Computed values

[HSE06 on r²SCAN geometries] a-InGaO (In:Ga = 1:5), Ga atom (bonded to 5 O at 1.82 to 2.26 Å), defect-free, quenched sample 7 (remark: such values missed their lab check; a learned potential made the glass): NQCC C_Q for Ga-71 = 29.8 MHz
[HSE06 on r²SCAN geometries] a-InGaO (In:Ga = 1:1), Ga atom (bonded to 5 O at 1.84 to 2.01 Å), defect-free, quenched sample 6 (remark: such values missed their lab check; a learned potential made the glass; the sign means little, as η is near 1): NQCC C_Q for Ga-71 = -14.6 MHz
[r²SCAN] amorphous Ga-Zn oxide (Ga:Zn = 5:1), Ga atom (bonded to 4 O; 3.46 Å from the defect) at an O vacancy holding one H (charge +1; as H on metal; the missing O was bonded to 3 Ga; nearest metals Ga at 1.8 Å, Ga at 2.1 Å, Ga at 2.9 Å, Ga at 3.1 Å and Ga at 3.7 Å) (remark: such values missed their lab check; a learned potential made the glass; includes a lasting rearrangement of the glass): NQCC C_Q for Ga-71 = 16.7 MHz, η (EFG) = 0.73
[r²SCAN] amorphous Ga2O3 (a-Ga2O3), Ga atom (bonded to 4 O; to 5 O without the defect; 2.05 Å from the defect) at an O vacancy (charge 0; the missing O was bonded to 3 Ga; nearest metals Ga at 2.1 Å, Ga at 2.1 Å, Ga at 2.3 Å, Ga at 3.0 Å and Ga at 3.2 Å) (remark: such values missed their lab check; a learned potential made the glass): NQCC C_Q for Ga-71 = -14.9 MHz, η (EFG) = 0.87
[r²SCAN] a-In–Ga–Zn–O with cation ratio In:Ga:Zn = 1:4:1, Ga atom (bonded to 4 O; 2.78 Å from the defect) at an O vacancy holding one H (charge -1; as H on metal; the missing O was bonded to 1 In, 2 Ga and 1 Zn; nearest metals Zn at 2.1 Å, In at 2.2 Å, Ga at 2.2 Å, Ga at 2.8 Å and Zn at 3.1 Å) (remark: such values missed their lab check; a learned potential made the glass; it may ionize in a larger cell; metals trap two of the electrons, and in HSE06 such forms are almost never as stable as charge +1): NQCC C_Q for Ga-71 = 17.5 MHz, η (EFG) = 0.45
[LAK on r²SCAN geometries] a-GaZnO (Ga:Zn = 2:1), Ga atom (bonded to 4 O; 3.98 Å from the defect) at interstitial H (charge +1; as a hydroxyl; nearest metals Zn at 2.3 Å, Ga at 2.4 Å, Zn at 2.8 Å, Ga at 3.0 Å and Ga at 3.1 Å) (remark: such values missed their lab check; a learned potential made the glass): NQCC C_Q for Ga-71 = 14.9 MHz
[r²SCAN] amorphous In-Ga-Zn oxide (In:Ga:Zn = 2:3:1), Ga atom (bonded to 4 O at 1.84 to 1.90 Å), defect-free, quenched sample 7 (remark: such values missed their lab check; a learned potential made the glass): NQCC C_Q for Ga-71 = -16.9 MHz, η (EFG) = 0.87
[HSE06 on r²SCAN geometries] a-InGaO (In:Ga = 1:2), Ga atom (bonded to 4 O; 3.84 Å from the defect) at an O vacancy holding one H (charge +1; as H on metal; the missing O was bonded to 3 Ga; nearest metals Ga at 1.6 Å, Ga at 2.8 Å, Ga at 2.9 Å, In at 3.1 Å and Ga at 3.5 Å) (remark: such values missed their lab check; a learned potential made the glass): NQCC C_Q for Ga-71 = 22.7 MHz
[HSE06 on r²SCAN geometries] amorphous Ga-Zn oxide (Ga:Zn = 1:1), Ga atom (neighbours O at 1.84, 1.85 and 1.93 Å; H at 1.71 Å; nearest metal Ga at 2.86 Å; 1.71 Å from the defect) at an O vacancy holding two H (charge +2; as one H on metal and a hydroxyl; the missing O was bonded to 2 Ga and 1 Zn; nearest metals Ga at 1.9 Å, Ga at 1.9 Å, Ga at 3.5 Å, Zn at 3.8 Å and Ga at 3.8 Å) (remark: such values missed their lab check; a learned potential made the glass; includes a lasting rearrangement of the glass): NQCC C_Q for Ga-71 = -22.8 MHz, η (EFG) = 0.57
[LAK on r²SCAN geometries] a-In–Ga–Zn–O with cation ratio In:Ga:Zn = 3:2:1, Ga atom (bonded to 5 O; 2.59 Å from the defect) at interstitial H (charge -1; as a hydroxyl; nearest metals Ga at 2.5 Å, Ga at 2.6 Å, Ga at 2.6 Å, In at 2.8 Å and In at 2.8 Å) (remark: such values missed their lab check; a learned potential made the glass; it may ionize in a larger cell; metals trap two of the electrons, and in HSE06 such forms are almost never as stable as charge +1; includes a lasting rearrangement of the glass): NQCC C_Q for Ga-71 = 21.4 MHz
[r²SCAN] amorphous In-Ga-Zn oxide (In:Ga:Zn = 1:2:1), Ga atom (bonded to 5 O; to 4 O without the defect; 2.34 Å from the defect) at interstitial H (charge -1; as a hydroxyl; nearest metals Ga at 2.3 Å, Ga at 2.4 Å, In at 2.5 Å, Ga at 2.6 Å and In at 2.9 Å) (remark: such values missed their lab check; a learned potential made the glass; metals trap two of the electrons, and in HSE06 such forms are almost never as stable as charge +1; includes a lasting rearrangement of the glass): NQCC C_Q for Ga-71 = -23.9 MHz, η (EFG) = 0.25
[r²SCAN] a-In–Ga–Zn–O with cation ratio In:Ga:Zn = 3:1:1, Ga atom (bonded to 4 O; 3.89 Å from the defect) at an O vacancy (charge +2; the missing O was bonded to 2 In and 1 Ga; nearest metals Ga at 2.1 Å, In at 2.2 Å, In at 2.3 Å, In at 3.1 Å and Zn at 3.4 Å) (remark: such values missed their lab check; a learned potential made the glass): NQCC C_Q for Ga-71 = -16.5 MHz, η (EFG) = 0.35